First-principles data

Formula  Space group  Case  Method  Remark  Result
zinc-blende Ge<sub>0.5</sub>Si<sub>0.5</sub>  F-43m, cubic  interstitial gold atom, ordered structure, +1 charge state  DFT (PBEsol)  rough, as an atom is too loosely held to be harmonic  spring constant along the Au–Si axis for each of the 3 nearest Si atoms 5.5 eV/Å²; spring constant along the Au–Ge axis for each of the 3 nearest Ge atoms 5.2 eV/Å²
an O vacancy with added 2 H near the interface of amorphous HfO2 on amorphous SiO2  -  2.0 Å into the amorphous HfO2 from interface 1  hybrid DFT (HSE06)  one site in one model; the defect moves or rebonds away from this site; a lower structure may be missing; the passivant doesn't stay bonded at the defect; an unsure charge correction; not checked against measurements  energy released on binding 2 free H atoms, for E<sub>F</sub> = E<sub>VBM</sub> of amorphous HfO<sub>2</sub> 9.75 eV
alpha-quartz SiO2  P3221  Mg on Si's site next to Mg on Si's site, charge -1, spin 1/2, about C1 symmetry, nucleus: Si with 4 O at 1.56 to 1.64 Å, 3.88 Å from the atom with the most spin  DD-PBE0 on HSE06 geometries  the isotropic part lacks core polarization  isotropic hyperfine interaction with the ²⁹Si nucleus -1.78 MHz; b(²⁹Si) (A∥ = a + 2b) -0.49 MHz
C on O's site near the interface of amorphous Al2O3 on amorphous InGa3Zn2O8  -  5.9 Å into the amorphous InGa3Zn2O8 from interface 1  TASK  one site in one model; the glass itself may hold the carrier; includes a wider rearrangement of the stack; an unsure charge correction; the same calculation in HSE06 missed its lab check  ε(+6/+4) − E<sub>VBM</sub>, a-InGa<sub>3</sub>Zn<sub>2</sub>O<sub>8</sub> 2.65 eV
gaseous NbHEt4⁺  -  doublet, rearranged, cation of: tetraethylhydridoniobium  ωB97X-D3(BJ)  -  Nb-C distance (min.) 2.119 Å
H elimination from adsorbed Si<sub>3</sub>H<sub>8</sub> to adsorbed SiH<sub>3</sub>SiHSiH<sub>3</sub> on Si-terminated IrSi(011) (lattice axes b < a < c) carrying 7.6 preadsorbed Si/nm²  -  slab cell with a surface area of 1.57 nm²  harmonic transition-state theory on r2SCAN+rVV10//rev-vdW-DF2  the same calculation in rev-vdW-DF2 missed its lab check on clean surfaces' barriers  base-10 logarithm of the forward reaction rate constant in s⁻¹ at 200 °C 11.2; base-10 logarithm of the forward reaction rate constant in s⁻¹ at 300 °C 11.3; base-10 logarithm of the forward reaction rate constant in s⁻¹ at 400 °C 11.4; log10 of the reverse reaction rate per site in s⁻¹ at unit coverages and 300 °C -0.2; reactive sticking coefficient at 300 °C (log10) -0.6
OH-terminated α-Al<sub>2</sub>O<sub>3</sub>(1-102) with terminal and bridging OH densities of 4.1 and 4.1 nm⁻², respectively  -  O atom (in C5H7O2; bonded to C, and to Al of the surface; accepting an H bond from O; O-C 1.28 Å, O-surface Al 1.99 Å) of reacted acetylacetone (enol) (split into C5H7O2 (on Al) and H (on O)), at a coverage of 0.82/nm²  r2SCAN on r2SCAN+rVV10 geometries  other products may be lower  ground-state QTAIM charge of O -1.33 e; Bader charge of O with the core hole (hole charge included) -0.80 e; core-hole-induced increase in the adsorbate's Bader electron count (overestimates CT) 0.18
clean wurtzite ZnO(10-10)  -  ordered monolayer of C6H6O (R-OH → RO* + H*, R = phenyl, H* on a surface anion)  r2SCAN+rVV10 on rev-vdW-DF2 geometries  not checked against measurements; a small difference, which magnifies errors  ΔE per added molecule (2.39 → 2.98 molecules/nm², ΔE < 0 favorable) -2.5 eV; ΔE per added molecule (2.98 → 3.98 molecules/nm², ΔE < 0 favorable) -0.9 eV
amorphous hydrogenated silicon with 10 at.% hydrogen content (simulated as H<sub>12</sub>Si<sub>108</sub>)  -  reaction Si-H + H2S → Si-SH + H2 of one molecule with one Si-H bond, single bond picked as typical, 1.49 Å, attacked Si with H/Si neighbour counts 2/2, leaving H with 1 Si neighbours  PBE0-D3(BJ) on r2SCAN+rVV10 geometries  not checked against measurements; a learned potential made the glass; some cells of the glass have a lower form  initial-state energy (molecule next to the bond) referenced to the free gas and the bare glass -0.01 eV
4H-SiC  P63mc  Ga on Si's site next to Sc on Si's site, in its lowest form at each charge  hybrid DFT (HSE06)  the pair may not be bound; not checked against measurements  ΔE<sub>f</sub> (q = -2, E<sub>F</sub> = E<sub>VBM</sub>) at a hydrostatic volume change ΔV/V<sub>0</sub> = -1.5% 323 meV; ΔE<sub>f</sub> (q = -2, E<sub>F</sub> = E<sub>VBM</sub>) at a hydrostatic volume change ΔV/V<sub>0</sub> = +1.5% -318 meV; formation energy at -2% (001) biaxial strain relative to the unstrained crystal, charge state -2, Fermi level at the valence band maximum 716 meV; formation energy at +2% (001) biaxial strain relative to the unstrained crystal, charge state -2, Fermi level at the valence band maximum -1075 meV; strain-induced shift in formation energy for the lowest-energy defect orientation, uniaxial stress along [100], -1% strain, q = -2, E<sub>F</sub> = E<sub>VBM</sub> 34 meV; strain-induced shift in formation energy for the lowest-energy defect orientation, uniaxial stress along [100], +1% strain, q = -2, E<sub>F</sub> = E<sub>VBM</sub> -255 meV
gas-phase ligand exchange Rh(hfac)(CO)2 + Si2H6 → RhH(CO)2 + CF3C(O)CHC(CF3)OSiH2SiH3  -  hfac: hexafluoroacetylacetonate  transition-state theory with Eckart tunneling on PBE0-D3(BJ)//ωB97X-D3(BJ)  not checked against measurements  log10 of the bimolecular rate constant in cm³/(molecule·s) at 100 °C (high-pressure limit) -30.9; log10 of the bimolecular rate constant in cm³/(molecule·s) at 200 °C (high-pressure limit) -27.5; log10 of the bimolecular rate constant in cm³/(molecule·s) at 300 °C (high-pressure limit) -25.3; log10 of the bimolecular rate constant in cm³/(molecule·s) at 400 °C (high-pressure limit) -23.7
octafluorocyclobutane adsorbed on bare AlN(10-10)  -  adsorbed as the whole molecule, 1.08 per square nanometre  HSE06-D3//r2SCAN+rVV10  not checked against measurements  E<sub>ad</sub> (negative values indicate attraction to the surface) -0.52 eV
reconstruction of clean monoclinic HfO<sub>2</sub>(001) in which S was then put in place of O at 2.8 per nm²  -  recoil ejection of S from the surface, PKA: outermost S with 2 S–Hf bonds to the surface, E<sub>PKA</sub> = 8.662 eV, direction: outward normal, cell: 1.06 nm², temperature: 0 K, one trajectory  r2SCAN molecular dynamics  -  restoring force F acting on the recoiling S atom at 92.17 fs 0.41 eV/Å
sphalerite (ZnS)  -  phosphorus dopant on a sulfur site, μ<sub>tot</sub>(q = +3) = 0 μB, μ<sub>tot</sub>(q = +2) = 1 μB  DFT (r2SCAN)  it has rearranged away from the named sites; one charge is never the lowest (negative U); one vibration describes it poorly; one charge would lose its carrier to a band; from an extrapolated curve; such barriers missed their lab check, and real ones can be far lower  classical electron-capture energy barrier from the crossing of the configuration-coordinate curves, initial charge +3 0.44 eV; Marcus activation energy for electron capture by the defect in charge state +3 0.30 eV; Marcus barrier for valence-band hole capture by the +2 charge state 0.75 eV
a shorted capacitor of polar (Pca21) Hf0.5Zr0.5O2 (001) between Pd(110) electrodes  -  8 cation planes thick, ordered alloy, fcc Pd strained to fit the film, abrupt single-domain model, polarization counted from cubic fluorite, polarized from bottom to top, with one O moved from the film's outermost layer into the electrode at the top interface, one per 79 Å², neutral cell, planes counted from the interface that the polarization points away from  r2SCAN+rVV10  not checked against measurements; an electrode reconstructed; the defect may be spread over several sites  PDOS of cation plane 1 at the Fermi level 0.031 per eV per cation; PDOS of cation plane 2 at the Fermi level 0.0022 per eV per cation; PDOS of cation plane 3 at the Fermi level 0.00015 per eV per cation; PDOS of cation plane 4 at the Fermi level 1.3e-05 per eV per cation; PDOS of cation plane 5 at the Fermi level 2.8e-05 per eV per cation; PDOS of cation plane 6 at the Fermi level 0.00037 per eV per cation
gaseous ZnMe2(NCMe)  -  name: (acetonitrile)dimethylzinc  G0W0@ωB97X-D3(BJ)//ωB97X-D3(BJ)  not checked against measurements  BE of occupied level 14 (levels counted from the highest, degeneracies grouped) 21.0 eV; BE of occupied level 15 (levels counted from the highest, degeneracies grouped) 25.6 eV; BE of occupied level 16 (levels counted from the highest, degeneracies grouped) 29.2 eV